DFT results

transition-state theory on r2SCAN+rVV10 predicts that the reaction C8H18O3P* + H2O → OctPO3H2 + OH* at a full inhibitor layer of octylphosphonic acid (bound by OctPO3H2 → PC8H18O3* + ½ H2; 5.7 per nm²) on clean (0001) surface of ruthenium (1.57 nm² supercell, gas pressure 10 Pa) (remark: this method missed its lab check on layers' densities and losses; a higher saddle may lie on the way; includes a rearrangement of the surface; other bonds change too) has an Arrhenius activation energy of the reaction from the adsorbed state at 250 °C of 3.37 eV, a log10 of the attempt frequency for reaction from the adsorbed state in s⁻¹ at 250 °C of 12.6 and a base-10 logarithm of the unimolecular rate constant from the adsorbed state in s⁻¹ at 250 °C of -19.9.
transition-state theory on rev-vdW-DF2//r2SCAN+rVV10 predicts that the reaction C4H10O3P* + H2O → BuPO3H2 + OH* at a full inhibitor layer of butylphosphonic acid (bound by BuPO3H2 → PC4H10O3* + ½ H2; 5.6 per nm²) on clean TiN(100) surface (1.78 nm² supercell, gas pressure 10 Pa) (remark: r2SCAN+rVV10 missed its lab check on layers' densities and losses; a higher saddle may lie on the way; its electronic state is in doubt) has an Arrhenius activation energy of the reaction from the adsorbed state at 250 °C of 1.70 eV and a base-10 logarithm of the unimolecular rate constant from the adsorbed state in s⁻¹ at 250 °C of -6.4.
transition-state theory on optB88-vdW//r2SCAN+rVV10 gives the reaction [C4H10O3P]H* + Hf(NMe2)4 → [C4H10O3P]Hf(NMe2)3* + HNMe2 (Hf(NMe2)4 = tetrakis(dimethylamido)hafnium) at a full inhibitor layer of butylphosphonic acid (bound by BuPO3H2 + OH* → PC4H10O3* + H2O; 4.5 per nm²), less one molecule per cell, on hydroxylated m-ZrO2(-111) with 4.5 bridging OH/nm² (1.33 nm² supercell, gas pressure 10 Pa) (remark: not checked against measurements; the reference layer relaxed to a lower form; the top may be a constrained point on the way into the layer; with estimated vibrations) an Arrhenius activation energy of the reaction from the adsorbed state at 250 °C of 0.12 eV, a base-10 logarithm of the unimolecular rate constant from the adsorbed state in s⁻¹ at 250 °C of 10.0 and a decadic logarithm of the reaction probability per incident molecule at 250 °C of -0.1.
transition-state theory on HSE06-D3(BJ)//r2SCAN+rVV10 predicts that the reaction O-H* + Mo(MeCp)(CO)2(NO) → O-Mo(CO)2(NO)* + MeCpH (Mo(MeCp)(CO)2(NO) = dicarbonyl(methylcyclopentadienyl)(nitrosyl)molybdenum) on a-Ta2O5 slab with 4.7 surface OH per nm² (1.27 nm² supercell, gas pressure 10 Pa) (remark: r2SCAN+rVV10 missed its lab check on sticking probabilities; an upper limit; one patch of a glass that a learned potential made; the slab has a lower form) has an Arrhenius activation energy of the reaction from the adsorbed state at 250 °C of 1.30 eV, a base-10 logarithm of the unimolecular rate constant from the adsorbed state in s⁻¹ at 250 °C of 0.7 and a decadic logarithm of the reaction probability per incident molecule at 250 °C of -4.6.